Calculated properties

* Fe3CoPt4 (C2/m), +1% uniaxial strain along [001]: PBE distance from Pt to its farthest first-shell neighbor 2.727 Å, average transverse strain -0.279 %